{"formula": "Zr₂Fe", "sg": "C2/m, monoclinic", "xc": "r²SCAN", "theoretical band gap [eV]": 0.00, "measured": "Zr2Fe (phase not stated): band gap 0 eV (a metal, no gap)"}
{"formula": "KAc₂NbO₆", "sg": "C2/m, monoclinic", "xc": "HSE06", "theoretical band gap [eV]": 5.18}
{"formula": "KAgMgBr₄", "sg": "P2₁/m, monoclinic", "xc": "r2SCAN+rVV10", "theoretical band gap [eV]": 3.44}
{"formula": "Sr₃MoO₆", "sg": "P2₁/c, monoclinic", "xc": "GW (G0W0@r2SCAN)", "theoretical band gap [eV]": 4.19}
{"formula": "K₂SrP₂O₆", "sg": "C2/m, monoclinic", "xc": "HSE06", "theoretical band gap [eV]": 6.32}
{"formula": "Cu5Ag", "sg": "Cmmm", "xc": "r²SCAN", "theoretical band gap [eV]": 0.00}
{"formula": "RbNa₂As", "sg": "Pmmn, orthorhombic", "xc": "HSE06", "theoretical band gap [eV]": 0.62}
{"formula": "C24H12B2N4S4", "sg": "P-1", "xc": "HSE06", "theoretical band gap [eV]": 1.21}
{"formula": "C₁₃H₁₄N₂O", "sg": "P1̄, triclinic", "xc": "r2SCAN+rVV10", "theoretical band gap [eV]": 1.95}
{"formula": "Ba₄Co₃NbO₁₂", "sg": "P1, triclinic", "xc": "HSE06", "theoretical band gap [eV]": 2.51}
{"formula": "ScInMo2O8", "sg": "P-3m1", "xc": "HSE06", "theoretical band gap [eV]": 3.73}
{"formula": "CaZrIr", "sg": "P4/nmm, tetragonal", "xc": "r²SCAN", "theoretical band gap [eV]": 0.00}
{"formula": "AgAu(CN)₄", "sg": "P2/c, monoclinic", "xc": "r²SCAN", "theoretical band gap [eV]": 2.91}
{"formula": "Cs₂MnF₅", "sg": "P4/mmm, tetragonal", "xc": "HSE06", "theoretical band gap [eV]": 4.16}
{"formula": "C₂N₃S₃", "sg": "P2₁/c, monoclinic", "xc": "HSE06", "theoretical band gap [eV]": 1.56}
{"formula": "Tl₃BiSb₂Te₆", "sg": "C2/m, monoclinic", "xc": "HSE06", "theoretical band gap [eV]": 0.40}
{"formula": "Tl3CoCl5", "sg": "I4/mcm", "xc": "HSE06", "theoretical band gap [eV]": 3.56}
{"formula": "ordered Rb₀.₅Na₁.₅AuSb", "sg": "Pm, monoclinic", "xc": "HSE06", "theoretical band gap [eV]": 0.77}
{"formula": "BaCdScF₇", "sg": "Cmcm, orthorhombic", "xc": "HSE06", "theoretical band gap [eV]": 7.16}
{"formula": "Na3GdMn3O3(AsO4)3", "sg": "P63/m", "xc": "HSE06", "theoretical band gap [eV]": 3.04}
{"formula": "Cs₂CuScCl₆", "sg": "Fm3̄m, cubic", "xc": "HSE06", "theoretical band gap [eV]": 3.74}
{"formula": "CmPN2", "sg": "C2/c", "xc": "r²SCAN", "theoretical band gap [eV]": 1.13}
{"formula": "Ga₃AsSe₃", "sg": "Cm, monoclinic", "xc": "GW (G0W0@r2SCAN)", "theoretical band gap [eV]": 1.62, "measured": "Ga2.25As0.75Se2.25 (alloy, sphalerite, F-43m): band gap 1.7 eV (conductivity and Hall vs temperature)"}
{"formula": "CsH", "sg": "Cmcm, orthorhombic", "xc": "r2SCAN+rVV10", "theoretical band gap [eV]": 2.86, "measured": "CsH (Fm-3m): band gap 4.4 eV (at zero pressure)"}